Calculated properties

Crystal	Case	Functional	Remark	Result
the reaction CH3CH(CH3)OH* → CH3CH(CH2)OH* + H* on Ru(0001) precovered with 1.3 dmbd per nm²	1.59 nm² cell, dmbd: 2,3-dimethylbutadiene	harmonic transition-state theory on r2SCAN+rVV10//rev-vdW-DF2	the same calculation in rev-vdW-DF2 missed its lab check on clean surfaces' barriers; may be too fast, as any rise to the separated fragments isn't counted	log10 of the rate constant of the forward reaction in s⁻¹ at 200 °C 6.0; log10 of the rate constant of the forward reaction in s⁻¹ at 300 °C 7.0; log10 of the rate constant of the forward reaction in s⁻¹ at 400 °C 7.8
surface Ni(CO)₄ splitting into Ni(CO)₃ and CO, all adsorbed, on Ni/Si-terminated NiSi(111) precovered with 2.6 N(CH₃)₂ per nm²	A = 1.16 nm²	harmonic transition-state theory on rev-vdW-DF2	this method missed its lab check on clean surfaces' barriers; the layer rearranges into a higher form than its reference, and a lower one may exist; may be too fast, as any rise to the separated fragments isn't counted	log10 of the rate constant of the forward reaction in s⁻¹ at 200 °C 7.3; log10 of the rate constant of the forward reaction in s⁻¹ at 300 °C 7.7; log10 of the rate constant of the forward reaction in s⁻¹ at 400 °C 8.0
reaction MoCp(CO)* → Mo(CO)* + (Cp)* on Mo(111)	-	harmonic transition-state theory on rev-vdW-DF2	this method missed its lab check on barriers; an adsorbate's ring lies on the surface, and has nearly left its metal	log10 of the rate constant of the forward reaction in s⁻¹ at 200 °C 5.7; log10 of the rate constant of the forward reaction in s⁻¹ at 300 °C 7.0; log10 of the rate constant of the forward reaction in s⁻¹ at 400 °C 7.8
bond scission in Ta(CH₃)₃(NH)Cl₂* to give Ta(CH₃)₂(NH)Cl₂* and CH₃* on the N-terminated ε-TaN(10-11) slab	-	harmonic transition-state theory on RPBE//rev-vdW-DF2	-	log10 of the rate constant of the forward reaction in s⁻¹ at 200 °C 12.0; log10 of the rate constant of the forward reaction in s⁻¹ at 300 °C 12.1; log10 of the rate constant of the forward reaction in s⁻¹ at 400 °C 12.1; log₁₀(k_−1/s⁻¹), reverse step, per site with θ = 1 for each reacting adsorbate, T = 300 °C -6.0
the reaction CH3CH2C* → CH3CHC* + H* on Ir(100)	-	harmonic transition-state theory on r2SCAN+rVV10//rev-vdW-DF2	the same calculation in rev-vdW-DF2 missed its lab check on barriers	log10 of the rate constant of the forward reaction in s⁻¹ at 200 °C 7.0; log10 of the rate constant of the forward reaction in s⁻¹ at 300 °C 8.1; log10 of the rate constant of the forward reaction in s⁻¹ at 400 °C 8.8; log₁₀(k_−1/s⁻¹), reverse step, per site with θ = 1 for each reacting adsorbate, T = 300 °C 6.1
the reaction MoO2Br2* + Si* → MoO2Br* + SiBr* on Si-terminated tetragonal MoSi2(112) precovered with 16.9 Si per nm²	1.24 nm² cell	harmonic transition-state theory on r2SCAN+rVV10//rev-vdW-DF2	the same calculation in rev-vdW-DF2 missed its lab check on clean surfaces' barriers; the surface itself rearranges; the layer rearranges into a lower form than its reference; the layer has a lower arrangement that the search missed; may be too fast, as any rise to the separated fragments isn't counted	lg(kf/s⁻¹) at 200 °C, site-normalised, unit coverages 2.1; lg(kf/s⁻¹) at 300 °C, site-normalised, unit coverages 3.7; lg(kf/s⁻¹) at 400 °C, site-normalised, unit coverages 4.9
reaction of Al(N(CH₃)₂)3* with ZrI₄* to Al(N(CH₃)₂)3I* + ZrI₃* on the Al-terminated (110) face of D023 ZrAl₃	-	harmonic transition-state theory on RPBE//rev-vdW-DF2	a lower path, on which other bonds change too, may exist	lg(kf/s⁻¹) at 200 °C, site-normalised, unit coverages -3.4; lg(kf/s⁻¹) at 300 °C, site-normalised, unit coverages -0.6; lg(kf/s⁻¹) at 400 °C, site-normalised, unit coverages 1.4; log₁₀(k_−1/s⁻¹), reverse step, per site with θ = 1 for each reacting adsorbate, T = 300 °C 2.9
reaction Hf(CH3O)(MeCp)2* → Hf(CH3O)(MeCp)* + (MeCp)* on Hf/N-terminated HfN(100)	-	harmonic transition-state theory on RPBE//rev-vdW-DF2	only an estimate, as no saddle converged	log10 of the rate constant of the forward reaction in s⁻¹ at 200 °C 11.2; log10 of the rate constant of the forward reaction in s⁻¹ at 300 °C 11.6; log10 of the rate constant of the forward reaction in s⁻¹ at 400 °C 11.9; log₁₀(k_−1/s⁻¹), reverse step, per site with θ = 1 for each reacting adsorbate, T = 300 °C 2.8